Computed values

At the r2SCAN+rVV10 level, anti-Th3P4-type Bi₃Pr₄(1 0 0) (terminated by a half layer of Bi over 2 Pr) shows an E_vac − EF of 3.4 eV.
At the r2SCAN meta-GGA level, Zr₅Ge₄(0 0 1) (space group P4₁2₁2, #92) (terminated by Zr over Ge) shows an E_vac − EF of 4.0 eV.
According to r2SCAN meta-GGA, the (101) surface of Fe2Al3 (space group I4/mmm) (ending in half a plane of Al over Al and Al) has an E_vac − EF of 3.9 eV.
According to r2SCAN meta-GGA, the (100) surface of AlTa3N4 (space group Pm-3m) (ending in AlTaN2 over Ta2N2) has an E_vac − EF of 3.1 eV.
At the r2SCAN meta-GGA level, the (100) surface of BaVO3 (space group Pm-3m) (ending in half a plane of VO2 over BaO) shows an E_vac − EF of 4.0 eV.
According to r2SCAN+rVV10, Bi₃Ba₂(0 0 1) (space group Immm, #71) (terminated by Ba over 3 Bi) has an E_vac − EF of 1.5 eV.
According to r2SCAN+rVV10, AlLa₂Sb₄(1 0 0) (space group P4̄m2, #115) (terminated by LaSb₂ over LaAlSb₂) has an E_vac − EF of 3.8 eV.
At the r2SCAN meta-GGA level, V₃Se₄(2 0 1̄) (space group C2/m, #12) (terminated by Se over VSe) shows an E_vac − EF of 5.0 eV.
At the r2SCAN meta-GGA level, the (100) surface of ScFe4Al8 (space group I4/mmm) (ending in Al over Al and 4 Fe) shows an E_vac − EF of 4.4 eV.
According to r2SCAN meta-GGA, the (111) surface of Fe3PdN (space group Pm-3m) (ending in N over Fe3Pd) has an E_vac − EF of 5.7 eV.
According to r2SCAN meta-GGA, the (110) surface of Y3Au2 (space group P4/mbm) (ending in 2 Y over Y) has an E_vac − EF of 2.9 eV.
At the r2SCAN+rVV10 level, Sn₂CuAs₃(0 0 1) (space group Cc, #9) (terminated by As over 2 As) shows an E_vac − EF of 5.6 eV.
At the r2SCAN meta-GGA level, NiYB₄(1 0 1) (space group I4/mmm, #139) (terminated by a half layer of B over Y) shows an E_vac − EF of 3.9 eV.
At the r2SCAN meta-GGA level, B20 GaPd(1 1 1) (terminated by a half layer of Ga over 3 Pd) shows an E_vac − EF of 4.7 eV.
According to r2SCAN meta-GGA, Zn₃Ir₂NiLa₃(101̄0) (space group P6̄2m, #189) (terminated by a half layer of Zn over Ir) has an E_vac − EF of 3.4 eV.
At the r2SCAN meta-GGA level, Al₈Sr₁₄Ge₃(011̄2) (space group R3̄, #148) (terminated by Al over Sr) shows an E_vac − EF of 2.4 eV.
At the r2SCAN meta-GGA level, AlIrTiMg(1 1 0) (space group F4̄3m, #216) (terminated by AlIrTiMg over AlIrTiMg) shows an E_vac − EF of 4.1 eV.
According to r2SCAN meta-GGA, Ba₃Ge₅(0 0 1) (space group Cmcm, #63) (terminated by Ge over BaGe₃) has an E_vac − EF of 3.9 eV.
At the r2SCAN meta-GGA level, the (101) surface of TbMn4Al8 (space group I4/mmm) (ending in half a plane of Al over TbMn2Al2) shows an E_vac − EF of 4.0 eV.
At the r2SCAN+rVV10 level, Ca₃As₄(1 0 1) (space group Fdd2, #43) (terminated by As over As and 2 Ca) shows an E_vac − EF of 3.9 eV.
At the r2SCAN+rVV10 level, ScCsCl₃(213̄0) (space group P6₃/mmc, #194) (terminated by a half layer of Cl over Cl (out of CsCl), Cs (out of CsCl), a half layer of Cl and 2 Sc) shows an E_vac − EF of 1.9 eV.
At the r2SCAN meta-GGA level, NiFeP₆(1 1 0) (space group C2/m, #12) (terminated by 2 P over FeNiP₂) shows an E_vac − EF of 5.2 eV.
According to r2SCAN meta-GGA, GaAg₂Mg(1 0 0) (space group Fm3̄m, #225) (terminated by MgGa over 2 Ag) has an E_vac − EF of 3.7 eV.
At the r2SCAN meta-GGA level, the (001) surface of Ti4ZnGa3 (space group Fmmm) (ending in half a plane of ZnGa over 2 Ti) shows an E_vac − EF of 4.4 eV.
According to r2SCAN meta-GGA, Co₂MoB₄(0 0 1) (space group Immm, #71) (terminated by Co over B) has an E_vac − EF of 5.0 eV.
According to r2SCAN meta-GGA, the (101) surface of DyMn12 (space group I-4m2) (ending in Mn over 2 Mn) has an E_vac − EF of 4.1 eV.
According to r2SCAN meta-GGA, Ru₂YP₂(0 0 1) (space group I4/mmm, #139) (terminated by Y over P) has an E_vac − EF of 2.9 eV.
According to r2SCAN meta-GGA, Al₂CuIr(0 1 0) (space group Cmme, #67) (terminated by IrAl over CuAl) has an E_vac − EF of 4.7 eV.
According to r2SCAN meta-GGA, the (001) surface of Y2B5 (space group P21/c) (ending in half a plane of Y over B) has an E_vac − EF of 3.0 eV.
At the r2SCAN+rVV10 level, Ge₂SbTe₄(2 0 1̄) (space group C2/m, #12) (terminated by Te over Ge) shows an E_vac − EF of 4.9 eV.
According to r2SCAN meta-GGA, TiHf₅N₆(0 0 1) (space group C2/m, #12) (terminated by a half layer of Hf over 3 N) has an E_vac − EF of 4.2 eV.
At the r2SCAN+rVV10 level, Bi₂Tl(0001) (space group P6/mmm, #191) (terminated by a half layer of Tl over 2 Bi) shows an E_vac − EF of 3.6 eV.